Q: What does ωB97M-V//ωB97X-D3(BJ) give for gaseous CH3SiHOSiH(CH3)2 (remark: not checked against measurements)?
A: The adiabatic electron affinity is 1.25 eV.

Task: estimate the GGA-PBEsol result for SrTiO3 (perovskite, 8 f.u.) with Ca-for-Ti substitution (×1) and O vacancy (×1) (lowest arrangement found, stress-free, space group P1, pseudocubic axes a ≤ b ≤ c, single domain at 0 K and fixed strain) (remark: the same calculation in r2SCAN+rVV10 missed its lab check; a very soft mode makes the permittivity uncertain along one axis; the cell is polar, so this may be a frozen ferroelectric's response; omits the quantum motion that keeps real SrTiO3 non-polar).
Answer: lowest principal static permittivity 60.6, middle principal static permittivity 72.0 and highest principal static permittivity 143

Q: What does r²SCAN give for interstitial O in amorphous In-Ga-Zn-O with an In:Ga:Zn atomic ratio of 4:1:1 (at a site where it rests at charge 0 as a peroxide ion, with O bonded to In at 2.16 Å, In at 2.18 Å, and O bonded to Zn at 2.07 Å, In at 2.32 Å, In at 2.40 Å) (remark: a learned potential made the glass; not checked against measurements, and a related check on crystals missed; one site in one model)?
A: The transition level above valence band (0/-2) is 0.55 eV.

Task: estimate the ωB97M-V/C-PCM//B3LYP-D4 result for aqueous-phase hydrolytic cleavage of the Ge–Cl bond of Ge(OH)3-Cl with H3O⁺ as the acid (3 further explicit waters, etchant at 1 mol/L, associative path) (remark: this method missed its lab check; the change with temperature is unreliable; probably too high, as the hydronium must stay beside the bond).
Answer: log10 of the Eyring rate per bond in s⁻¹ (80 °C, 1 mol/L of etchant) -2.2 and log10 of the Eyring rate per bond in s⁻¹ (160 °C, 1 mol/L of etchant) -1.5